{"compound": "the gas-phase protolysis WCl5 + CH3CH(CH3)OH → W(CH3CH(CH3)O)Cl4 + HCl", "method": "ωB97X-D3(BJ)", "r_W–O (new bond in product 1) [Å]": 1.78, "Mayer bond order of the new W-O bond in the first product": 1.34, "partial atomic charge (Hirshfeld) on W in product 1 [e]": 0.57, "H-Cl distance (new bond, second product) [Å]": 1.28, "BO_Mayer(H–Cl) of the new bond in product 2": 0.99}
{"compound": "gaseous WO2Cl2", "system": "name: dichlorodioxotungsten", "method": "ωB97X-D3(BJ)", "center-to-ligand W-O separation [Å]": 1.688, "center-to-ligand W-Cl separation [Å]": 2.253, "θ_Cl-W-Cl [°]": 113, "angle between the W–Cl and W–O bonds [°]": 109, "θ_O-W-O [°]": 107}
{"compound": "transition state of the first step in aqueous-phase W-O cleavage of the WO3 model compound WO2(OH)-OWO2OH by HF plus H3O⁺", "system": "3 further explicit waters, etchant at 1 mol/L, its parts already together, a path on which the metal first binds the new group; at this point: W-F forms and H transfer", "method": "B3LYP-D4/C-PCM", "tungsten–oxygen separation along the bond to the leaving group [Å]": 1.934, "magnitude of the unstable-mode frequency [cm⁻¹]": 92, "internuclear distance of the nascent W–F bond [Å]": 3.090, "∠(forming bond, bond to LG) [°]": 76}
{"compound": "gaseous WO(NMe2)⁻", "system": "triplet, anion of: (dimethylamido)oxotungsten", "method": "ωB97X-D3(BJ)", "remark": "a ground state's spin is unsure", "W-O internuclear distance [Å]": 1.727, "W-N internuclear distance [Å]": 2.007, "angle between the W–N and W–O bonds [°]": 141}
{"compound": "gaseous WO2I⁻", "system": "singlet, anion of: iododioxotungsten", "method": "ωB97X-D3(BJ)", "center-to-ligand W-O separation [Å]": 1.725, "W-I internuclear distance [Å]": 2.669, "angle between the W–I and W–O bonds [°]": 123, "θ_O-W-O [°]": 114}
{"compound": "oxo-transfer reaction WO3 + CO → WO2 + CO2 in the gas phase", "method": "ωB97X-D3(BJ)", "length of the first reactant's tungsten–oxygen bond undergoing reaction [Å]": 1.71, "Mayer bond order in reactant 1 of the W–O bond involved in the reaction": 2.01, "W partial charge in the first reactant (Hirshfeld scheme) [e]": 1.05}
{"compound": "gaseous W(O)H", "system": "name: hydridooxotungsten", "method": "ωB97X-D3(BJ)", "W-O internuclear distance [Å]": 1.681, "W-H internuclear distance [Å]": 1.762, "angle between the W–H and W–O bonds [°]": 122}
{"compound": "gaseous WO2(NH2)", "system": "name: amidodioxotungsten", "method": "ωB97X-D3(BJ)", "center-to-ligand W-O separation [Å]": 1.709, "W-N internuclear distance [Å]": 1.943, "angle between the W–N and W–O bonds [°]": 118, "θ_O-W-O [°]": 116}
{"compound": "the gas-phase protolysis WH2Cp2 + HCOOH → WH(HCOO)Cp2 + H2", "method": "ωB97X-D3(BJ)", "r_W–O (new bond in product 1) [Å]": 2.11, "Mayer bond order of the new W-O bond in the first product": 0.71, "partial atomic charge (Hirshfeld) on W in product 1 [e]": 0.33, "bond length d_H-H (new bond in product 2) [Å]": 0.76, "Mayer bond order of the new H-H bond in the second product": 1.00}
{"compound": "gaseous W(O)H⁺", "system": "triplet, cation of: hydridooxotungsten", "method": "ωB97X-D3(BJ)", "W-O internuclear distance [Å]": 1.631, "W-H internuclear distance [Å]": 1.681, "angle between the W–H and W–O bonds [°]": 97}
{"compound": "gaseous WOF4(PH3)", "method": "PBE0-D3(BJ)", "W-O bond distance, center to ligand [Å]": 1.672, "W-F bond distance, center to ligand [Å]": 1.854, "W-P bond distance, center to ligand [Å]": 2.951, "intrinsic atomic orbital charge on the central W [e]": 2.21, "net Bader charge on the W center [e]": 3.26}
{"compound": "gaseous WO2(NMe2)2", "system": "name: bis(dimethylamido)dioxotungsten", "method": "ωB97X-D3(BJ)", "center-to-ligand W-O separation [Å]": 1.715, "center-to-ligand W-N separation [Å]": 1.940, "θ_N-W-N [°]": 110, "angle between the W–N and W–O bonds [°]": 108, "θ_O-W-O [°]": 115}